Simulation summary

When the gas-phase dissociative electron attachment e⁻ + CoFCl(tmeda) → CoCl(tmeda) + F⁻ (tmeda: tetramethylethylenediamine) is calculated with r2SCAN-D4//ωB97X-D3(BJ) (remark: not checked against measurements), the thermodynamic threshold energy at 0 K is 1.78 eV. We ran HSE06 on a pair made of a N-for-O substitution and an Al-for-La substitution (NO–AlLa) in A-type La2O3 (charge 0, spin 1/2, on the O site with 6 La at a mean 2.73 Å, about Cs symmetry, nucleus: O with 1 Al at 1.80 Å and 3 La at 2.55 to 2.66 Å, 3.2 Å from the atom with the most spin, mean of 2 alike) (remark: this charge is never the stable one) and found that its ¹⁷O principal hyperfine coupling constant (smallest in magnitude) is -1.40 MHz, its ¹⁷O HFC principal value A_ii (second largest in magnitude) is -1.52 MHz, its ¹⁷O A-tensor eigenvalue of largest magnitude is -10.3 MHz and its A_iso^core(¹⁷O) is 2.31 MHz. We ran HISS on V_O near the interfaces of SiO2 on polar-terminated Al0.25Ga0.75N (1.4 Å into the amorphous SiO2 from interface 1, the metal face, (0001), of Al0.25Ga0.75N against SiO2, at a site bonded to 1 Ga + 2 Si) (remark: one site in one model; a metastable level in HSE06; includes a wider rearrangement of the stack; the carrier is trapped on other atoms nearby; not converged with the cell's size; the same calculation in HSE06 missed its lab check) and found that its energy of the +2/+1 transition level relative to the valence-band edge of Al0.25Ga0.75N is 3.32 eV and its energy of the +1/0 transition level relative to the valence-band edge of Al0.25Ga0.75N is 3.32 eV. When an ordered monolayer of the phosphonic acid C4H11O3P (R-PO(OH)2 → RPO3H* + ½ H2, R = butyl) on bare β-Mo2N(001) (3.69 molecules per nm², 2 per cell) is calculated with rev-vdW-DF2 (remark: not checked against measurements; r2SCAN+rVV10's magnetism here may be an artefact; the uncoated surface has a lower, rebuilt form; protons moved, so the layer isn't quite the equation's product), the reaction energy per molecule relative to the uncoated surface and gas-phase molecules (negative = favorable) is -3.50 eV and the grafting energy per unit area from the vapour onto the ungrafted surface (negative = favourable) is -12.9 eV/nm². We ran RPBE//rev-vdW-DF2 on the elementary step SiCl4* → SiCl3* + Cl* on RuSi(110) (CsCl structure, Ru/Si termination) precovered with 12.3 O nm⁻² (0.97 nm² cell) (remark: the layer has a lower arrangement that the search missed; the surface itself rearranges; counts from the reactant's rearranged layer; the search may have missed a lower arrangement of the layer; may include a further rebuilding of the surface; only an estimate, as no saddle converged; DFT didn't follow the whole path; the clean surface's value is doubtful) and found that its transition-state energy relative to that on the clean surface, both referenced to the gas phase is 1.15 eV. We ran DD-PBE0 on interstitial H in amorphous In-W-Zn oxide (In:W:Zn = 3:1:2) (remark: a learned potential made the glass; not checked against measurements; in r2SCAN it would probably ionise first at some sites) and found that its spread (1σ) over sites in the smallest single-hop diffusion barrier of H among the cations, charge state -1 is 0.34 eV. When wurtzite Zn0.67Mg0.33O:Sc with 8.33% cation-site substitution and 4.17% of cation sites vacant for charge compensation (stress-free, one quasi-random Zn26Mg16Sc4O48 cell, lowest unconstrained path found for polarization reversal in 48 formula units) is calculated with HSE06 on r2SCAN+rVV10 geometries, the computed energy band gap (at the transition state) is 3.25 eV. We ran r2SCAN+rVV10 on the etch step (*Ge)Ge(OH)3 + HF(g) → *GeH + GeF(OH)3(g) (HF breaking the last Ge-Ge back bond; once the site has reacted with 2 H2O) on H/Ge(100)-(2×1) with H-Ge-Ge-H dimers (1.28 nm² cell) and found that its outward dipole moment of the cell at the TS relative to the unreacted surface is -0.29 e Å, its charge q on the reacting F at the TS geometry by Hirshfeld partitioning is -0.23 e and its charge q on the reacting H at the TS geometry by Hirshfeld partitioning is 0.00 e. When [Sn(C2H8N2)(C2H9N2)(OH)]²⁺ dissolved in water (distorted seesaw, singlet, ligand bound by 3 amine N, protonated at amine N; ligand, in any protonation state: ethylenediamine) is calculated with ωB97M-V/SMD//B3LYP-D4 with no outer waters, the HOMO energy level (E_HOMO) is -8.745 eV, the LUMO energy (may be a diffuse state) is 0.726 eV, the ΔG_solv (implicit solvent) is -769.5 kJ/mol and the dipole moment about the center of mass is 7.78 D. We ran LAK ΔSCF on r2SCAN geometries on a random atom in amorphous indium zinc oxide with an atomic In:Zn ratio of 5:1 (defect-free) (remark: not checked against measurements; a learned potential made the glass) and found that its site-averaged O 1s CLS (56 sites, site BE minus mean O BE in the defect-free film) is -0.02 eV, its O 1s core-level binding energy shift relative to the O average in the defect-free film (minimum over 56 sites) is -0.77 eV, its O 1s core-level binding energy shift relative to the O average in the defect-free film (maximum over 56 sites) is 0.58 eV, its O 1s binding energy shift scatter (1σ, 56 sites) is 0.31 eV, its ΔE_B(O 1s) averaged over the 3 sites with a first coordination shell of 2 In and 2 Zn, measured from the mean O value in the film without defects is -0.10 eV and its O 1s core-level shift (CLS) averaged over the 17 sites with 3 In as bonded neighbours and referenced to the mean O binding energy in the defect-free film is -0.17 eV. We ran ωB97M-V/SMD//B3LYP-D4 with no outer waters on [MoO2(C7H4O3)(OH)(H2O)]- in aqueous media (distorted octahedral, singlet, ligand bound by 1 carboxyl O and 1 phenolic O; ligand, in any protonation state: salicylate) and found that its HOMO energy level (E_HOMO) is -8.392 eV, its LUMO energy (may be a diffuse state) is 0.032 eV, its ΔG_solv (implicit solvent) is -272.3 kJ/mol and its dipole moment about the center of mass is 13.12 D. We ran r2SCAN on a V_Si–H complex near the interface of Si3N4 on Si(001) (3.8 Å into the Si from interface 1) (remark: one site in one model; the defect moves or rebonds away from this site; includes a wider rearrangement of the stack; its rebonding leaves an atom further out short of a bond; the passivant doesn't stay bonded at the defect; not checked against measurements) and found that its energy released on capture of an interstitial H atom from 8.5 Å inside the Si with the Fermi level midway between the VBM and CBM of Si is 1.60 eV. We ran r2SCAN on a pair made of a Be-for-Ga substitution and an As-for-N substitution (BeGa–AsN) in GaN (charge +1, Cs symmetry, local vibrational mode: the 6th highest of 7, in a phonon gap) (remark: the structure may be metastable in r2SCAN; the structure changed as it relaxed) and found that its fraction of the mode's kinetic energy on an N atom 1.70 Å from the defect's Be (larger fraction of 2 such atoms) is 0.22, its fractional contribution to the mode's kinetic energy from the smaller contributor of 2 nitrogen atoms 1.70 Å from the defect's beryllium is 0.20, its KE(defect Be)/KE(mode) is 0.20, its fraction of the mode's kinetic energy on one As atom 2.31 Å from the defect Be atom is 0.05 and its fraction of the mode's kinetic energy on one N atom 1.71 Å from the defect Be atom is 0.03. When C on Al's site next to Ge on Al's site in alpha-Al2O3 (space group R-3c) (charge -1, spin 1/2, about C3 symmetry, nucleus: Al with 6 O at 1.89 to 1.94 Å, 2.95 Å from the atom with the most spin) is calculated with r2SCAN on HSE06 geometries (remark: this charge is never the stable one), the aluminum-27 nuclear quadrupole coupling eQV_zz/h is 0.87 MHz and the Voronoi spin population of the atom is 0.010 electrons. When a pair made of a B-for-Si substitution and an Al-for-Si substitution (BSi–AlSi) in hafnon (HfSiO4) (charge -1, spin 1/2, about Cs symmetry, nucleus: Hf with 8 O at 2.08 to 2.36 Å, 2.36 Å from the atom with the most spin) is calculated with PBEsol on HSE06 geometries (remark: the isotropic part lacks core polarization), the ¹⁷⁷Hf Fermi contact hyperfine interaction is -9.13 MHz and the ¹⁷⁷Hf anisotropic hyperfine parameter b (A∥ = a + 2b) is -0.38 MHz. We ran LAK on r2SCAN geometries on an O atom (bonded to 3 In and 1 Zn; 2.60 Å from the defect) at interstitial H (charge +1; as a hydroxyl; nearest metals In at 2.7 Å, In at 2.7 Å, In at 2.9 Å, Zn at 3.1 Å and In at 3.1 Å) in amorphous oxide with a metal composition of In:Ga:Zn = 10:1:1 (remark: such values missed their lab check; a learned potential made the glass; the sign means little, as η is near 1) and found that its ¹⁷O QCC (C_Q) is -1.89 MHz. When a random distribution of Ti on the Si sublattice of TiSi (space group Pnma) (3.1 per 100 lattice sites, or 6% of the Si sites, begun with parallel moments, atoms at rest, averaged over directions, two spin channels in parallel) is calculated with LDA + Kubo-Greenwood on PBEsol geometries (remark: spin mixing could raise it; may be somewhat high, as the method gives the perfect crystal a resistivity too; the host has few or slow carriers, so it may be off severalfold; relaxed without spin), the residual electrical resistivity is 157 μΩ cm and the residual resistivity per unit defect concentration is 50 μΩ cm per % of sites. When a Ga atom (neighbours O at 1.90, 1.91 and 1.97 Å; nearest metal Zn at 2.87 Å; 4.04 Å from the defect) with the most spin in its sphere at an O vacancy holding one H (charge 0; as H on metal; the missing O was bonded to 2 Ga and 1 Zn; nearest metals Ga at 1.8 Å, Ga at 1.8 Å, Zn at 2.2 Å, Ga at 3.0 Å and Zn at 3.1 Å) in amorphous gallium zinc oxide with an atomic Ga:Zn ratio of 2:1 is calculated with r2SCAN (remark: a learned potential made the glass; this form is never the stable one in HSE06), the s contribution to the local spin moment in the PAW sphere is 0.206 electrons, the atomic p spin population (PAW sphere) is 0.128 electrons and the atomic d spin population ρ_d within the PAW radius is -0.004 electrons. We ran PBEsol on polar orthorhombic (Pca21) ZrO2 with S on 3.12% of the anion sites (stress-free, Zr32O62S2 cell, uniform polarization reversal with the polar and spacer layers swapping roles) (remark: the same calculation in r2SCAN+rVV10 missed its lab check; real films switch at far lower fields) and found that its forward-switching intrinsic E_c, from the steepest gradient of the energy–polarization path is 12.1 MV/cm and its ideal coercive field from the steepest point of the switching energy profile, backward is 8.1 MV/cm. We ran RPBE on an isolated Co adatom on Co-doped Cu(111) (25% substitution in the first layer) (remark: the same calculation in r2SCAN+rVV10 missed its lab check on metal adatoms; the added element's arrangement is assumed) and found that its E_ads (vs. isolated atom, negative = bound) is -2.997 eV. When the band of the C-C stretch of CH3 bonded to C (mixed with the rock of CH3 bonded to C; the highest in wavenumber of 3 such; one mode per cell) at the reacting site after the step Si-H* + Hf(NEtMe)4 → Si-Hf(NEtMe)3* + HNEtMe on H/Si(100)-(2×1) at 1 ML coverage (one H on each dimerized Si) (1.2 nm² cell) is calculated with r2SCAN+rVV10 (remark: not checked against measurements; the product may have lower forms), the infrared band strength per cell for out-of-plane polarisation is 3.7 km/mol. When Pca2₁ ZrO2 with 6.25% Ga on cation sites, compensated by vacancies on 1.56% of O sites ((001) film at -2% biaxial strain, one quasi-random Zr30Ga2O63 cell, uniform polarization reversal with the polar and spacer layers swapping roles) is calculated with r2SCAN+rVV10, the mean anion shift relative to the cation sublattice is 0.504 angstrom and the path-averaged effective charge of an anion is -2.05 e. When a surface N atom (bonded to 3 Ti, and to Al of the adsorbate; level with the adsorbate-free surface's top heavy atom) beside the adsorbed product of the step N-H* + AlMe3 → N-AlMe2* + CH4 on NH-terminated TiN(111) (1 ML of NH on the sites of the next N layer) (coverage 1.08 per nm²) is calculated with r2SCAN on r2SCAN+rVV10 geometries (remark: an idealized termination; the product may have lower forms), the Bader atomic charge q(N) in the electronic ground state is -1.72 e and the final-state Bader charge of N, including the core-hole charge is -1.46 e. We ran r2SCAN + Landauer transport on Sn at the Σ19 symmetric tilt GB with boundary plane (116) and tilt axis [1-10] in bcc Mo (substituting for Mo, 3.27 solute atoms per nm²) (remark: this method missed its lab check on pure metals' clean boundaries; the solute changed the boundary's structure; may not be converged) and found that its impurity-induced excess boundary resistance (resistance × area) is 0.235 fΩ m², its area-specific resistance is 1.09 fΩ m², its R̄ is 57.4 % and its Landauer conductance divided by cross-sectional area is 0.5285 ×10¹⁵ S/m². When a lone Al atom adsorbed on Ag(111) with both in-plane lattice constants expanded by 1.5% is calculated with transition-state theory on r2SCAN+rVV10 (remark: not checked against measurements; the prefactor is assumed, and may be tenfold off), the Γ_ex per path for adatom exchange with a surface atom at 25 °C is 110 s⁻¹, the Γ_ex per path for adatom exchange with a surface atom at 100 °C is 13000 s⁻¹, the Γ_ex per path for adatom exchange with a surface atom at 250 °C is 3.2e+06 s⁻¹ and the Γ_ex per path for adatom exchange with a surface atom at 400 °C is 6.6e+07 s⁻¹. When an O atom (bonded to 3 In and 1 Ga; 2.18 Å from the defect) at an O vacancy (charge +2; the missing O was bonded to 3 In and 1 Ga; nearest metals In at 2.0 Å, In at 2.1 Å, Ga at 2.3 Å, In at 2.5 Å and Ga at 3.3 Å) in amorphous In-Ga oxide (In:Ga = 1:1) is calculated with r2SCAN (remark: not checked against measurements; a learned potential made the glass; without the cell's charged background, about 0.2 eV higher per unit of positive charge; with the core hole its sign may differ), the initial-state O 1s core-level binding energy shift relative to the O average in the defect-free film is 0.31 eV and the O 1s BE shift (initial state only, same atom, defective minus pristine) is 0.69 eV. When tetragonal MoSi2(110) ∥ α-quartz SiO2(0001) (O-terminated) coincidence interface with Cl on an Mo site (one solute atom per 1.59 nm², matched at 9:7 surface cells, rotated by 19°, SiO2 strained by 4.4% and 4%) is calculated with RPBE (remark: not checked against measurements; an idealized interface, with no sites tried inside the SiO2; the partner has distorted; a lower, rearranged form isn't counted; the solute relaxes over 1 Å off that site), the lowest segregation energy, referenced to a substitutional site in bulk MoSi2 (negative values favour segregation) is -6.82 eV. When interstitial Zn (Zn_i) diffusion in Ta (space group Im-3m) is calculated with r2SCAN (remark: not checked against measurements), the solution energy at the highest saddle point, relative to bulk Zn is 3.96 eV. When a surface Ti atom (bonded to 5 O, and to O of the adsorbate; 1.5 Å below the adsorbate-free surface's top heavy atom) beside the adsorbed product of the step O-TiBr3* + H2O → O-TiBr2(OH)* + HBr (earlier: TiBr4 binds at O-H and loses Br as HBr) on TiO2(001) (anatase, hydroxylated, terminal OH at 4.7 nm⁻²) (coverage 0.78 per nm²) is calculated with r2SCAN ΔSCF on r2SCAN+rVV10 geometries (remark: its lab check passed, but had no case like this; the real surface's full reconstruction is left out; the product may have lower forms; less sure for a transition metal in a compound), the initial-state component of the Ti 2p3/2 binding energy shift with respect to the substrate line is -0.02 eV. We ran HISS on a vacant As site near the interface of Al2O3 with As-terminated In0.5Ga0.5As(001) (1.1 Å into the In0.5Ga0.5As from interface 1, the upper As-terminated (001) face of In0.5Ga0.5As against Al2O3) (remark: one site in one model; shallow levels aren't counted) and found that its thermodynamically stable charge state for E_F at the In0.5Ga0.5As valence band maximum is 3 e and its stable charge state for the Fermi level at the In0.5Ga0.5As conduction band minimum is 1 e. We ran rev-vdW-DF2 on gaseous C6H12BNO3 (SMILES C1C[N+]23CCO[B-]2(O1)OCC3) (from the crystal with space group Pca21, 4 formula units per primitive cell) and found that its dipole moment is 6.27 D, its lowest harmonic vibrational frequency is 136 cm-1, its average B-O bond distance is 1.436 angstrom and its average B-N bond distance is 1.789 angstrom. We ran ωB97M-V/SMD//B3LYP-D4 on the aqueous cleavage of the Si-O bond of Si-OH at a corner of the cage Si4O6, whose other corners bear H (a cluster model of SiO2) by water (3 further explicit waters, in pure water, associative path) (remark: this method missed its lab check; the change with temperature is unreliable) and found that its activation free energy at 80 °C (largest rise from the reactants or any earlier minimum) is 59.4 kJ/mol, its log10 of the pseudo-first-order Eyring rate constant per bond in s⁻¹ at 80 °C in pure water is 4.1, its activation free energy at 160 °C (largest rise from the reactants or any earlier minimum) is 74.3 kJ/mol and its log10 of the pseudo-first-order Eyring rate constant per bond in s⁻¹ at 160 °C in pure water is 4.0.